First-principles data

## ZrPt₆Ag (space group P4/mmm), +2.4% (001) biaxial strain
r²SCAN results
relative change in the (001) interplanar spacing: -2.998 %

## InN (space group P4₂/mnm), -1% (001) biaxial strain
HSE results
relative change in the (001) interplanar spacing: 0.842 %

## Fe₂CrCSn (space group P4/mmm), +2% (001) biaxial strain
GGA-PBEsol results
relative change in the (001) interplanar spacing: -0.855 %

## ScPt₆Ag (space group P4/mmm), +1.6% (001) biaxial strain
r²SCAN results
relative change in the (001) interplanar spacing: -1.870 %